Computed values

At the DD-PBE0 on HSE06 geometries level, calcium in an interstitial position (Caᵢ) in diamond cubic silicon (charge 0, spin 1, about C3v symmetry, nucleus: Si with 4 Si at 2.33 to 2.49 Å and 1 Ca at 2.82 Å, 2.82 Å from the atom with the most spin, mean of 3 alike) (remark: probably depends on the cell's size; rough, as it's sensitive to the k-mesh; the isotropic part lacks core polarization) shows an isotropic hyperfine interaction with the ²⁹Si nucleus of 0.64 MHz and an A_dip(²⁹Si) (A∥ = A_iso + 2A_dip) of -2.08 MHz. According to rev-vdW-DF2//r²SCAN+rVV10, the reaction H(g) → H(surface) on rutile SnO₂(110), initially clean, with 3.1 adsorbed H per nm² (A = 1.29 nm² per surface cell) (remark: not checked against measurements; a rebuilt layer, which a real surface needn't reach; electrons probably enter the slab's conduction band, so it's sensitive to the cell and method; sensitive to the slab's thickness) has a mean energy change of the reaction on going from zero to this coverage of -3.52 eV. At the rev-vdW-DF2 level, an ordered monolayer of the thiol C6H6S (R-SH → RS* + ½ H2, R = phenyl) on pristine (100) face of ZrN (3.82 × 10¹⁴ molecules/cm², 2 per cell) (remark: this kind of calculation missed its lab check) shows a SAM thickness (uncoated surface's top atom to molecules' top atom, H atoms excluded) of 5.3 Å. At the HSE06 level, the hydrogen-zinc pair (Hᵢ–Zn_Al) in corundum (alumina) (+1 charge state, S = 1/2, symmetry close to C1) shows a total net spin on aluminum atoms of -0.02 electrons, a total net spin on hydrogen atoms of 0.00 electrons, a total net spin on oxygen atoms of 1.01 electrons and a total net spin on zinc atoms of 0.01 electrons. At the optB88-vdW//rev-vdW-DF2 level, the surface reaction CH₃CH₂OH* → CH₂CH₂OH* + H* over Rh(111) at a Me-amd coverage of 2.5 per nm² (1.57 nm² cell, Me-amd: N,N'-dimethylacetamidinate) (remark: the same calculation in rev-vdW-DF2 missed its lab check on clean surfaces' barriers) shows a reaction barrier measured from the adsorbed reactant of 0.98 eV and an ETS − E(separately adsorbed products) of 0.67 eV. At the r²SCAN + transition-state theory with r²SCAN vibrations level, the Si adatom on the MoSi₂(101) surface terminated by Si atoms (bulk space group C11b) (unreconstructed, termination with the lowest surface energy) (remark: this method missed its lab check on pure metals' adatoms; this ideal face wouldn't be stable in equilibrium) shows a log10 of the surface-defect hopping diffusivity in cm²/s at 300 °C, transverse to [010] of -6.8. At the r²SCAN+rVV10//rev-vdW-DF2 level, atomic H adsorbed on Si-terminated CoSi2(111) precovered with 3.4 acac per nm² (1.49 nm² cell, acac: acetylacetonate) (remark: the same calculation in rev-vdW-DF2 missed its lab check on clean surfaces; the surface itself rearranges; the layer rearranges into a lower form than its reference) shows a formation energy relative to H₂(g) of -0.34 eV. At the r2SCAN level, chromium at the cadmium position (Cr_Cd) in zinc-blende cadmium telluride (total magnetic moment 3 μB for q = +1 and 4 μB for q = 0) shows a configuration-coordinate difference ΔQ between the q = +1 and q = 0 equilibrium geometries of 5.52 amu^½ Å and a maximum ionic displacement between the +1 and 0 charge states of 0.17 Å.